Computed values

crystal & space group & functional & E_f [eV/atom] \\
\hline
SrCaSnPbO6 & I-4 & DFT (PBEsol) & -2.0 \\